We ran HSE06 on the (010) surface of Cu2ZnSiS4 in Pc (ending in CuZnS2 over SiS, from the bulk band edges) and found that its electron affinity (EA) is 3.02 eV.